Simulation summary

1. monoclinic CuGaAs2Se2 [Cm]: DFT-r2SCAN energy of formation -0.26 eV per atom
2. Bi2GeTe4 [R-3m]: vdW-DF3-opt2 energy of formation -0.18 eV per atom [measured: formation enthalpy = -114 kJ/mol]
3. triclinic yttrium magnesium oxide Y2Mg2O5 [P-1]: DFT-r2SCAN energy of formation -3.37 eV per atom
4. triclinic PdIn2GeTe5 [P1]: r2SCAN+rVV10 energy of formation -0.28 eV per atom
5. orthorhombic strontium tantalum copper arsenide SrTaCu2As3 [P2221]: DFT-r2SCAN energy of formation -0.56 eV per atom
6. tetragonal AcPtPO [I4/mmm], no spin: r2SCAN+rVV10 energy of formation -2.11 eV per atom
7. hexagonal francium mercury antimonide FrHgSb [P63/mmc]: r2SCAN+rVV10 energy of formation -0.44 eV per atom
8. Co4Si3 [Cmcm]: DFT-r2SCAN energy of formation -0.23 eV per atom
9. orthorhombic lithium silver tin germanide Li2AgSnGe [Imma], no spin: DFT-r2SCAN energy of formation -0.27 eV per atom
10. Cu2Sb-type manganese aluminum germanide: DFT-PBEsol energy of formation -0.20 eV per atom
11. monoclinic bismuth vanadium oxide BiV2O5 [P21/c]: r2SCAN+U energy of formation -2.18 eV per atom
12. orthorhombic NiBSb2 [Cmmm]: r2SCAN+rVV10 energy of formation -0.06 eV per atom
13. rhombohedral calcium vanadium nitride CaVN2 [R-3m]: DFT-r2SCAN energy of formation -1.20 eV per atom
14. tetragonal tin vanadium oxide Sn2VO6 [P42/mnm]: r2SCAN+U+rVV10 energy of formation -2.13 eV per atom
15. monoclinic LaSbTe3 [P21/m]: r2SCAN+rVV10 energy of formation -1.00 eV per atom
16. tetragonal magnesium manganese germanide MgMnGe [P4/nmm]: DFT-r2SCAN energy of formation -0.31 eV per atom
17. triclinic beryllium bismuth phosphide Be3Bi2P4 [P1]: r2SCAN+rVV10 energy of formation -0.22 eV per atom
18. trigonal zinc indium oxide Zn3In2O4 [P-3m1]: DFT-r2SCAN energy of formation -1.39 eV per atom
19. rhombohedral MgScHfTiO6 [R3]: DFT-r2SCAN energy of formation -3.42 eV per atom
20. Mg3MnScN4 [P21/m]: DFT-HSE06 energy of formation -0.85 eV per atom
21. monoclinic yttrium vanadium molybdenum oxide Y2VMoO6 [P21/c]: r2SCAN+U energy of formation -3.12 eV per atom
22. hexagonal ScHf5Nb2Mn8Fe3 [P-6m2]: DFT-r2SCAN energy of formation -0.13 eV per atom
23. chalcopyrite CdSnSb2: r2SCAN+rVV10 energy of formation -0.05 eV per atom
24. Hf2VMoSb2 [P-4m2]: DFT-r2SCAN energy of formation -0.30 eV per atom